Ge substituting for one Ru atom in the outermost plane of stepped Ru(10-15) by RPBE on rescaled rev-vdW-DF2 geometries (remark: the same calculation in rev-vdW-DF2 missed its lab check on pure metals) => substitution energy (Ge taken from solid Ge, Ru returned to solid Ru) -1.96 eV, segregation energy (from the like site 3.9 Å deep, negative if this site is favored) -2.17 eV
adsorbed H2S on bare Mo(110), coverage 0.89 per nm², intact by RPA@PBEsol//r²SCAN+rVV10 (remark: not checked against measurements; at best metastable, as a reacted form is lower in r2SCAN+rVV10) => adsorption energy (negative if bound) -1.00 eV